Computed values

At the DFT-PBE level, V4AlC3 MAX phase (space group P63/mmc) (+1.5% biaxial strain in the (0001) plane) shows a lattice parameter a of 2.970 Å, a lattice constant c of 22.61 Å, a mass density of 5.132 g/cc, an average nearest-neighbor distance of 2.139 Å, a minimum distance from C to its nearest neighbors of 2.012 Å and a d_max from C to its first coordination shell of 2.111 Å. Experiment gives unstrained V4AlC3 (P63/mmc) a = 2.93, c = 22.74 Å and a density of 5.16 g/cm³ (theoretical density from lattice parameters).

At the DFT-PBEsol level, KMo₃S₃ (space group P6₃/m) (-1.5% biaxial strain parallel to (0001)) shows a lattice parameter a of 8.597 Å, a lattice constant c of 4.401 Å, a mass density of 4.989 g/cc, an average nearest-neighbor distance of 2.576 Å, a minimum distance from S to its nearest neighbors of 2.455 Å and a d_max from S to its first coordination shell of 2.563 Å. Experimentally, unstrained KMo3S3 (P63/m) has a = 8.76, c = 4.42 Å.

At the DFT-PBE level, beta-BFO (space group Pnma) shows a lattice parameter a of 5.734 Å, a length of lattice vector b of 7.747 Å, a lattice constant c of 5.436 Å, a mass density of 8.604 g/cc, an average nearest-neighbor distance of 2.050 Å and a smallest separation between any bismuth atom and another atom of 2.348 Å. Experimentally, BiFeO3 (R3c) has a density of 8.37 g/cm³.

According to DFT-PBEsol, GaAlN₂ (space group R-3m) (-2% biaxial strain parallel to (0001)) has a lattice parameter a of 2.867 Å, a lattice constant c of 14.41 Å, a mass density of 6.058 g/cc, an average nearest-neighbor distance of 2.030 Å, a minimum distance from N to its nearest neighbors of 2.015 Å and a d_max from N to its first coordination shell of 2.075 Å.

According to DFT-r2SCAN, TiNbSi4 (space group Pmma) (-3% biaxial strain in the (001) plane) has a lattice parameter a of 3.466 Å, a length of lattice vector b of 3.425 Å, a lattice constant c of 14.15 Å, a mass density of 5.003 g/cc, an average nearest-neighbor distance of 2.446 Å and a minimum distance from Si to its nearest neighbors of 2.347 Å.

At the PBE+U level, KCuNiO₂ (space group Cmcm) shows a lattice parameter a of 3.112 Å, a length of lattice vector b of 14.46 Å and a lattice constant c of 6.604 Å.

At the DFT-PBE level, GeSiO4 (space group P63) (-3% biaxial strain in the (0001) plane) shows a lattice parameter a of 4.982 Å, a lattice constant c of 9.029 Å, a mass density of 2.818 g/cc, an average nearest-neighbor distance of 1.644 Å, a minimum distance from O to its nearest neighbors of 1.614 Å and a d_max from O to its first coordination shell of 1.748 Å.

At the DFT-PBEsol level, beta-tantalum metal (space group P4₂/mnm) shows a lattice parameter a of 10.13 Å, a lattice constant c of 5.284 Å, a mass density of 16.63 g/cc, an average nearest-neighbor distance of 2.704 Å and a smallest separation between any tantalum atom and another atom of 2.634 Å. In the lab, it shows a = 10.194, c = 5.313 Å (β) and a density of 16.326 g/cm³ (β).

At the DFT-PBEsol level, silicon dioxide (space group Fddd) shows a lattice parameter a of 4.738 Å, a length of lattice vector b of 9.484 Å, a lattice constant c of 14.80 Å, a mass density of 2.400 g/cc, an average nearest-neighbor distance of 1.616 Å and a minimum distance from O to its nearest neighbors of 1.611 Å. When SiO2 (amorphous, silica glass) is measured, the density is 2.21 g/cm³.

According to DFT-PBEsol, Ge₆TeSe₅ (space group Cm) (-1.2% [001] uniaxial strain) has a lattice parameter a of 7.066 Å, a length of lattice vector b of 11.91 Å, a lattice constant c of 6.774 Å, a mass density of 5.907 g/cc, an average nearest-neighbor distance of 2.660 Å and a minimum distance from Te to its nearest neighbors of 2.805 Å.

At the DFT-PBE level, V (space group Im-3m) shows a lattice parameter a of 2.997 Å, a mass density of 6.285 g/cc and an average nearest-neighbor distance of 2.595 Å. Experimentally, V (Im-3m) has a = 3.04 Å (bcc, 298 K) and a density of 5.96 g/cm³ (bcc, 293 K).

At the DFT-PBEsol level, CoAgNi (space group P3m1) (remark: doubtful) shows a lattice parameter a of 2.623 Å, a lattice constant c of 6.366 Å, a mass density of 9.870 g/cc and an average nearest-neighbor distance of 2.464 Å.

According to DFT-PBE, Y2Co3Ge5 (space group C2/c) has a lattice parameter a of 11.08 Å, a length of lattice vector b of 11.79 Å, a lattice constant c of 5.752 Å and a lattice parameter β (conventional cell) of 119.3 °.

At the DFT-PBE level, TiMoN₂ (space group P6₃/mmc) shows a lattice parameter a of 2.862 Å, a lattice constant c of 11.17 Å, a mass density of 7.200 g/cc, an average nearest-neighbor distance of 2.154 Å, a minimum distance from N to its nearest neighbors of 2.145 Å and a d_max from N to its first coordination shell of 2.182 Å.

At the DFT (LDA) level, WCrSi4 (space group Cmmm) (-1.6% biaxial strain in the (001) plane) shows a lattice parameter a of 4.358 Å, a length of lattice vector b of 7.519 Å, a lattice constant c of 4.445 Å, a mass density of 7.939 g/cc, an average nearest-neighbor distance of 2.485 Å and a minimum distance from Si to its nearest neighbors of 2.450 Å.

At the PBE+D3(BJ) level, WMoO2S2 (space group P-6m2) (at 2 GPa) shows a lattice parameter a of 2.960 Å, a lattice constant c of 10.97 Å, a mass density of 7.497 g/cc, an average nearest-neighbor distance of 2.227 Å, a minimum distance from S to its nearest neighbors of 2.372 Å and a d_max from S to its first coordination shell of 2.372 Å.